Simulation summary

Q: What does PBEsol give for a Sn substitutional on Ti (SnTi) (site 2 of 2) in Zr2Ti4NbN7 (R-3m) (with 8.33% tin)?
A: The density of electronic states g(E) within roughly 0.4 eV on either side of the Fermi level is 0.396 states/eV per atom.

Q: What does PBEsol give for LaPt5Sb (P-1)?
A: The density of electronic states g(E) within roughly 0.4 eV on either side of the Fermi level is 0.531 states/eV per atom.